{"compound": "the hcp Ru(0001) / C49 ZrSi2(001) junction", "system": "listed from the bottom up, matched at 17:4 surface cells, strained by up to 1.9%, each crystal's close-packed rows turned from the last one's by 11°", "method": "DFT (r2SCAN)", "remark": "an idealized interface", "areal Bader charge density of the bottom Ru [e/nm²]": -4.0, "upper-ZrSi2 net Bader charge per unit area [e/nm²]": 4.0}
{"compound": "hcp Ru(0001) / Ca-terminated CrB-type CaSi(010) junction", "system": "bottom layer first, 6 lower to 2 upper surface cells, strain at most 2%, close-packed rows parallel", "method": "DFT (r2SCAN)", "remark": "an idealized interface; a lower structure may exist", "areal Bader charge density of the bottom Ru [e/nm²]": -6.1, "upper-CaSi net Bader charge per unit area [e/nm²]": 6.1}
{"compound": "hcp-Ru(0001)/B1-TiN(001)/hcp-Ru(0001) trilayer with a spacer 2 atomic planes thick", "system": "bottom-up layer order, 16:11:16 surface meshes in the common cell, largest strain 2.1%, in-plane misorientation of close-packed rows 4° between layers 1 and 2 and 4° between layers 2 and 3", "method": "DFT (r2SCAN)", "remark": "an idealized interface", "areal Bader charge density of the bottom Ru [e/nm²]": -1.5, "σ_Bader(TiN) [e/nm²]": 3.0, "upper ruthenium net Bader charge per unit area [e/nm²]": -1.5}
{"compound": "hcp Ru(0001) / 3 atomic planes of Ta-terminated WC-type TaN(0001) / hcp Ru(0001) junction", "system": "bottom-up layer order, 16:13:16 surface meshes in the common cell, largest strain 1.4%, in-plane misorientation of close-packed rows 14° between layers 1 and 2 and 14° between layers 2 and 3", "method": "DFT (r2SCAN)", "remark": "an idealized interface; a layer is distorted or partly rebuilt; a lower structure may exist", "areal Bader charge density of the bottom Ru [e/nm²]": -5.4, "σ_Bader(TaN) [e/nm²]": 10.9, "upper ruthenium net Bader charge per unit area [e/nm²]": -5.4}